First-principles data

When PbMn2GeO6 (P4mm) is calculated with PBE (remark: doubtful), the near-Fermi-level density of states (DOS, window half-width ≈ 0.2 eV) is 0.107 states/eV per atom and the spin polarization ratio near the Fermi energy is 93.24 %.
We ran SCAN on TaN (P63/mmc) ((11-20)-plane biaxial strain: -1.5%, cell clamped out of plane) and found that its near-Fermi-level density of states (DOS, window half-width ≈ 0.2 eV) is 0.146 states/eV per atom.
We ran PW91 on RuPtPdNi (Pmmm) (+1.5% shear strain between [001] and [010]) and found that its near-Fermi-level density of states (DOS, window half-width ≈ 0.2 eV) is 1.635 states/eV per atom, its elastic strain energy is 1.182 meV/atom and its shear stress component is 1.807 GPa.
When ordered YRe2Si0.5Ge0.5C (Amm2) ((001)-plane biaxial strain: +2.4%, cell clamped out of plane) is calculated with PBE, the near-Fermi-level density of states (DOS, window half-width ≈ 0.2 eV) is 0.544 states/eV per atom, the elastic strain energy is 22.07 meV/atom and the average in-plane stress (tensile positive) is 9.216 GPa.
When Sn2ZnNa6 (C2/m) ((010)-plane biaxial strain: -2.4%, cell clamped out of plane) is calculated with LDA, the near-Fermi-level density of states (DOS, window half-width ≈ 0.2 eV) is 0.094 states/eV per atom, the elastic strain energy is 4.963 meV/atom and the average in-plane stress (tensile positive) is -1.401 GPa.
When Ge2VSbTe5 (P3m1) (-0.8% (0001) biaxial strain) is calculated with rev-vdW-DF2, the near-Fermi-level density of states (DOS, window half-width ≈ 0.2 eV) is 0.446 states/eV per atom, the spin polarization ratio near the Fermi energy is 90.70 %, the maximum spin magnetic moment on a single atom is 2.093 μ_B, the elastic strain energy is 0.989 meV/atom and the average in-plane stress (tensile positive) is -0.667 GPa.
We ran PBEsol on InZn2Hg (F-43m) and found that its near-Fermi-level density of states (DOS, window half-width ≈ 0.2 eV) is 0.359 states/eV per atom and its average electron speed at the Fermi level is 16.10 10⁵ m/s.
When Ti2PN (P4/mmm) (at 12 GPa) is calculated with PBE, the near-Fermi-level density of states (DOS, window half-width ≈ 0.2 eV) is 0.531 states/eV per atom and the average electron speed at the Fermi level is 5.464 10⁵ m/s.
We ran optB88-vdW on Pt2Si3C3Sn2 (P3m1) (+2.4% (11-20) biaxial strain) and found that its near-Fermi-level density of states (DOS, window half-width ≈ 0.2 eV) is 0.305 states/eV per atom.
When PdAg2GeO4 (I-4m2) is calculated with AM05, the near-Fermi-level density of states (DOS, window half-width ≈ 0.2 eV) is 0.353 states/eV per atom.
We ran PBEsol on ZrTaNb2N4 (P4/mmm) (on the lattice of TiTaNb2N4) and found that its near-Fermi-level density of states (DOS, window half-width ≈ 0.2 eV) is 0.410 states/eV per atom.
When CdSn3O4 (Amm2) (same cell size and shape as Sn3ZnO4) is calculated with PBE+D3(BJ), the near-Fermi-level density of states (DOS, window half-width ≈ 0.2 eV) is 0.054 states/eV per atom.
When L12 GaFe3 (Pm-3m) (uniaxially strained by -1.6% along [001]) is calculated with LDA, the near-Fermi-level density of states (DOS, window half-width ≈ 0.2 eV) is 0.765 states/eV per atom, the spin polarization ratio near the Fermi energy is 5.22 %, the maximum spin magnetic moment on a single atom is 2.147 μ_B, the elastic strain energy is 0.647 meV/atom and the uniaxial tensile stress (negative in compression) is -0.971 GPa. In the lab, unstrained GaFe3 (Fm-3m) shows an ordered moment of 1.5 μB (for Fe, 298 K, site A).
When NbVO4 (P-4m2) (same cell size and shape as AlNbO4) is calculated with PBEsol, the near-Fermi-level density of states (DOS, window half-width ≈ 0.2 eV) is 0.291 states/eV per atom, the spin polarization ratio near the Fermi energy is 85.83 % and the maximum spin magnetic moment on a single atom is 1.693 μ_B.
When OsRu (Cmmm) (same cell size and shape as RuFe) is calculated with optB88-vdW, the near-Fermi-level density of states (DOS, window half-width ≈ 0.2 eV) is 1.590 states/eV per atom, the average electron speed at the Fermi level is 3.939 10⁵ m/s and the maximum spin magnetic moment on a single atom is 0.000 μ_B.
We ran LDA on ZrWGe2 (P4/mmm) (external pressure of 5 GPa) and found that its near-Fermi-level density of states (DOS, window half-width ≈ 0.2 eV) is 0.654 states/eV per atom and its average electron speed at the Fermi level is 4.284 10⁵ m/s.